First-principles data

* Sr2Pt2In3Sn [Cm]: r2SCAN meta-GGA intraband plasma frequency 4.07 eV, RMS Fermi velocity 6.46 ×10⁵ m/s, figure of merit ρ_0λ 20.4 ×10⁻¹⁶ Ω m², smallest principal plasma frequency 3.62 eV, largest intraband plasma frequency 4.64 eV, ρ_0λ along the best axis 15.9 ×10⁻¹⁶ Ω m²
* monoclinic KMo2O2Cl6 [No. 12]: r2SCAN+U+rVV10 intraband plasma frequency 1.89 eV, RMS Fermi velocity 3.79 ×10⁵ m/s, figure of merit ρ_0λ 63.3 ×10⁻¹⁶ Ω m², smallest principal plasma frequency 0.00 eV, largest intraband plasma frequency 3.26 eV, ρ_0λ along the best axis 21.9 ×10⁻¹⁶ Ω m²
* Na3Ag2IrO6 [C2/m]: r2SCAN meta-GGA intraband plasma frequency 0.76 eV, RMS Fermi velocity 1.15 ×10⁵ m/s, figure of merit ρ_0λ 107 ×10⁻¹⁶ Ω m², smallest principal plasma frequency 0.29 eV, largest intraband plasma frequency 1.07 eV, ρ_0λ along the best axis 60.2 ×10⁻¹⁶ Ω m²
* orthorhombic Sc3Hf3FeTe2 [No. 38]: r2SCAN meta-GGA intraband plasma frequency 2.56 eV, RMS Fermi velocity 2.78 ×10⁵ m/s, figure of merit ρ_0λ 22.4 ×10⁻¹⁶ Ω m², smallest principal plasma frequency 1.62 eV, largest intraband plasma frequency 3.73 eV, ρ_0λ along the best axis 11.1 ×10⁻¹⁶ Ω m²
* orthorhombic La6MgFe2 [No. 71]: r2SCAN meta-GGA intraband plasma frequency 1.83 eV, RMS Fermi velocity 2.13 ×10⁵ m/s, figure of merit ρ_0λ 34.2 ×10⁻¹⁶ Ω m², smallest principal plasma frequency 1.62 eV, largest intraband plasma frequency 2.14 eV, ρ_0λ along the best axis 25.7 ×10⁻¹⁶ Ω m²
* rhombohedral Cr3N2 [No. 167]: r2SCAN meta-GGA intraband plasma frequency 2.12 eV, RMS Fermi velocity 2.25 ×10⁵ m/s, figure of merit ρ_0λ 26.4 ×10⁻¹⁶ Ω m², smallest principal plasma frequency 2.00 eV, largest intraband plasma frequency 2.19 eV, ρ_0λ along the best axis 24.7 ×10⁻¹⁶ Ω m²
* rhombohedral V4W [No. 166]: r2SCAN meta-GGA intraband plasma frequency 5.40 eV, RMS Fermi velocity 3.52 ×10⁵ m/s, figure of merit ρ_0λ 6.67 ×10⁻¹⁶ Ω m², smallest principal plasma frequency 4.75 eV, largest intraband plasma frequency 5.70 eV, ρ_0λ along the best axis 5.80 ×10⁻¹⁶ Ω m²
* CoNi9Rh2 [P4/mmm]: r2SCAN meta-GGA intraband plasma frequency 5.59 eV, RMS Fermi velocity 3.70 ×10⁵ m/s, figure of merit ρ_0λ 7.50 ×10⁻¹⁶ Ω m², smallest principal plasma frequency 5.43 eV, largest intraband plasma frequency 5.66 eV, ρ_0λ along the best axis 7.12 ×10⁻¹⁶ Ω m²
* Pt2AgB [Cmcm]: r2SCAN meta-GGA intraband plasma frequency 5.53 eV, RMS Fermi velocity 8.78 ×10⁵ m/s, figure of merit ρ_0λ 14.8 ×10⁻¹⁶ Ω m², smallest principal plasma frequency 3.84 eV, largest intraband plasma frequency 6.50 eV, ρ_0λ along the best axis 10.6 ×10⁻¹⁶ Ω m²
* orthorhombic Ni3Pd2Ga8 [No. 65]: r2SCAN meta-GGA intraband plasma frequency 5.77 eV, RMS Fermi velocity 7.17 ×10⁵ m/s, figure of merit ρ_0λ 11.6 ×10⁻¹⁶ Ω m², smallest principal plasma frequency 5.33 eV, largest intraband plasma frequency 6.08 eV, ρ_0λ along the best axis 10.0 ×10⁻¹⁶ Ω m²
* tetragonal La2Rh3IrSb4 [No. 115]: r2SCAN meta-GGA intraband plasma frequency 3.59 eV, RMS Fermi velocity 4.33 ×10⁵ m/s, figure of merit ρ_0λ 17.8 ×10⁻¹⁶ Ω m², smallest principal plasma frequency 2.73 eV, largest intraband plasma frequency 3.95 eV, ρ_0λ along the best axis 15.1 ×10⁻¹⁶ Ω m²
* Ti3Pd4Zn2 [C2/m]: r2SCAN meta-GGA intraband plasma frequency 2.30 eV, RMS Fermi velocity 2.48 ×10⁵ m/s, figure of merit ρ_0λ 25.8 ×10⁻¹⁶ Ω m², smallest principal plasma frequency 1.41 eV, largest intraband plasma frequency 3.27 eV, ρ_0λ along the best axis 13.6 ×10⁻¹⁶ Ω m²
* tetragonal NbRu2Pd [No. 123]: r2SCAN meta-GGA intraband plasma frequency 6.23 eV, RMS Fermi velocity 5.62 ×10⁵ m/s, figure of merit ρ_0λ 7.83 ×10⁻¹⁶ Ω m², smallest principal plasma frequency 5.82 eV, largest intraband plasma frequency 6.43 eV, ρ_0λ along the best axis 7.33 ×10⁻¹⁶ Ω m²
* tetragonal Ca2Ir4GaP3 [No. 115]: r2SCAN meta-GGA intraband plasma frequency 3.48 eV, RMS Fermi velocity 5.24 ×10⁵ m/s, figure of merit ρ_0λ 22.0 ×10⁻¹⁶ Ω m², smallest principal plasma frequency 1.99 eV, largest intraband plasma frequency 4.02 eV, ρ_0λ along the best axis 16.5 ×10⁻¹⁶ Ω m²
* cubic TiNi4Ir [No. 216]: r2SCAN meta-GGA intraband plasma frequency 2.87 eV, RMS Fermi velocity 2.21 ×10⁵ m/s, figure of merit ρ_0λ 14.6 ×10⁻¹⁶ Ω m², spin polarization P of the electric current 14 %
* tetragonal YAg8 [No. 139]: r2SCAN meta-GGA intraband plasma frequency 4.81 eV, RMS Fermi velocity 7.21 ×10⁵ m/s, figure of merit ρ_0λ 16.3 ×10⁻¹⁶ Ω m², smallest principal plasma frequency 4.43 eV, largest intraband plasma frequency 5.51 eV, ρ_0λ along the best axis 12.8 ×10⁻¹⁶ Ω m²